1. hexagonal K$_3$P (potassium phosphide) (#194), (0001) face, t$_{film}$ = 10.1 Å: PBE surface formation energy 0.2 J m-2
2. rhombohedral ordered Ga$_{0.5}$Al$_{0.5}$P$_{0.75}$As$_{0.25}$ (#160), (11$\bar{2}$0) face, t$_{film}$ = 3.9 Å: PBE surface formation energy 0.6 J m-2
3. orthorhombic PtSi (Pnma), (001) surface, 11.8 Å film: PBE density of electronic states g(E) within roughly 0.2 eV on either side of the Fermi level 0.280 states/eV per atom
4. stishovite (silica), fluorine substituting for oxygen ($\mathrm{F_{O}}$), 1 in every 16 substituted: PBEsol substitution energy 4.6 eV
5. tetragonal ordered Si$_{1.5}$Ge$_{0.5}$C (#119), (100) face, t$_{film}$ = 8.1 Å: PBEsol density of electronic states g(E) within roughly 0.2 eV on either side of the Fermi level 0.189 states/eV per atom
6. tetragonal O$_6$RuSr$_2$Ti (#123), nitrogen substituting for oxygen ($\mathrm{N_{O}}$) (next to 2 Ru), 8.33% N doping: vdW-DF-cx density of electronic states g(E) within roughly 0.4 eV on either side of the Fermi level 0.155 states/eV per atom
7. orthorhombic HgMgTe$_3$Zn (#44), (100) face, t$_{film}$ = 4.5 Å: HSE06@PBE IP 5.7 eV
8. altaite (lead telluride): HSE06@PBE theoretical E$_g$^dir 1.135 eV; vs experimental value: smallest direct gap 0.32 eV (rocksalt, 300 K, direct)
9. monoclinic ordered WS$_{0.5}$Se$_{1.5}$ (#10), atomically thin sheet, 2 monolayers: PBE0@PBE theoretical band-gap energy 2.3 eV
10. rhombohedral ordered BiTe$_{0.5}$Se$_{0.5}$ (#166), (11$\bar{2}$0) face, t$_{film}$ = 4.7 Å: PET-OMat-S (machine-learned potential) surface formation energy 0.2 J m-2
11. VSi$_2$ (vanadium disilicide), film, in (0001) orientation,, ~8 Å thick, outermost V replaced by Ta: r2SCAN (remark: doubtful) density of electronic states g(E) within roughly 0.2 eV on either side of the Fermi level 0.698 states/eV per atom
12. L12 Ag$_3$Mg, (111) face, t$_{film}$ = 9.6 Å: PBE+D3(BJ) (remark: doubtful: the k-mesh, or the interpolation on it, may be too coarse) E$_{vac}$ − E$_F$ 4.3 eV
13. hexagonal AlCNbTi (#187), (11$\bar{2}$0) face, t$_{film}$ = 7.6 Å: PBE (remark: doubtful: it includes the strain energy of another functional's geometry) surface formation energy 2.6 J m-2
14. orthorhombic Br$_3$Cs$_2$I$_3$Sn (#42): PET-OMAD-S (machine-learned potential) largest normal-mode wavenumber at the simulation cell's Brillouin-zone center 196.3 cm^-1
15. In3Al3P2Sb4 (P3m1): PBE formation enthalpy -0.2 eV/atom
16. monoclinic ordered ZnSe$_{0.5}$Te$_{0.5}$ (#3), bromine substituting for tellurium ($\mathrm{Br_{Te}}$) (site 1 of 2), 1 in every 6 substituted: PBEsol substitution energy 0.1 eV